Computed values

When monoclinic LiBe2AlSe4 in Pc is calculated with DFT (r2SCAN), the net magnetic moment is 0.00 μB/atom.

When AcIr4B4 in P42/n is calculated with DFT (r2SCAN), the density is 14.28 g/cm³, the cohesive energy is 6.89 eV/atom and the states at Fermi level is 0.268 per eV per atom.

We ran r²SCAN energies of spin-polarised determinants on the neutral VV center in 3C-SiC with Ge at the side site and Sn at the back site under (+1.5, −1.3, −1)% strain and found that its zero-spin state above the triplet is 0.12 eV.

We ran DFT (PBE) on KLa3Sb2 in P4/nmm and found that its formation energy is -0.75 eV/atom.